First-principles data

antiparallel bilayer of PtS2 with its upper layer shifted 1/6 of the cell's long diagonal from AbC CbA stacking, sites lettered from the bottom, anions in capitals, AbC AcB is at 1/3 by r2SCAN+rVV10 (remark: not checked against measurements) -> relative stacking energy (AbC AcB set to zero) 65.92 meV per unit cell, interlayer distance between facing atomic planes 3.419 Å, change in electrostatic potential from the bottom vacuum to the top vacuum 13.6 mV
midpoint configuration between AbC AcB and AbC BaC in antiparallel-stacked bilayer ZrSe2, anion sites in capitals, lowest plane first, at a biaxial strain of -2% by optB86b-vdW (remark: not checked against measurements; rough, as the gap is nearly or fully closed; sensitive to the choice of valence shells) -> relative stacking energy (AbC AcB set to zero) 12.52 meV per unit cell, interlayer distance between facing atomic planes 3.143 Å
bilayer HfS2 in the antiparallel AbC CbA configuration, anion sites in capitals, lowest plane first, at a biaxial strain of +2% by r2SCAN+rVV10 (remark: not checked against measurements) -> relative stacking energy (AbC AcB set to zero) 63.10 meV per unit cell, interlayer distance between facing atomic planes 3.616 Å
bilayer HfSe2 in the antiparallel AbC CbA configuration, anion sites in capitals, lowest plane first, at a biaxial strain of -4% by HSE06-D3(BJ) on r2SCAN+rVV10 geometries (remark: not checked against measurements; sensitive to the layer spacing, which this method didn't relax) -> relative stacking energy (AbC AcB set to zero) 114.99 meV per unit cell